Simulation summary

A free-standing 1.13 nm thick (10-10) film of VSi2 (P6222) (17 atomic layers, both faces Si-terminated and cut 0.64 Å above the next Si layer) was studied in RPBE on rescaled r2SCAN geometries (remark: not checked against measurements), where its per-atom excess energy E_exc vs. bulk (0 K, extra atoms vs. diamond Si) equals 0.252 eV atom⁻¹ and its 0 K surface excess energy per nominal area with a diamond-cubic silicon reservoir for off-stoichiometric atoms equals 1.79 J/m2.